According to r2SCAN+rVV10, (1,3-cyclohexadiene)(p-cymene)ruthenium adsorbed on amorphous Si3N4 with 4.3×10¹⁴ cm⁻² NH2 and 4.3×10¹⁴ cm⁻² NH (1.16 nm² supercell) (remark: one patch of a glass that a learned potential made; the slab has a lower form) has a shortest distance from the molecule's H to the surface's N of 2.40 Å, a percentage elongation of the most stretched Ru-C bond of the adsorbate of 3 % and a Q_Bader(adsorbate) of -0.01 e.
According to r2SCAN+rVV10, (1-ethyl-1,4-cyclohexadiene)(ethylbenzene)ruthenium adsorbed on AlN(0001) with 0.75 ML NH2 + 0.25 ML NH3 on the surface Al atoms (1.00 nm² supercell) (remark: crowded by its periodic images; the polar slab has an unscreened field) has a shortest distance from the molecule's H to the surface's N of 2.42 Å, a percentage elongation of the most stretched Ru-C bond of the adsorbate of 3 % and a Q_Bader(adsorbate) of -0.02 e.
At the r2SCAN+rVV10 level, H2O adsorbed on a full inhibitor layer of butylamine (bound by BuNH2 + OH* → C4H10N* + H2O; 4.2 per nm²) on a-HfO2 with an OH site density of 6.7 sites/nm² (1.19 nm² supercell) (remark: one patch of a glass that a learned potential made) shows a shortest distance from the molecule's H to the surface's N of 1.58 Å, a shortest distance from the molecule's O to the surface's H of 1.63 Å, a shortest distance from the molecule's H to the surface's O of 2.23 Å, a percentage elongation of the most stretched O-H bond of the adsorbate of 9 % and a Q_Bader(adsorbate) of -0.07 e.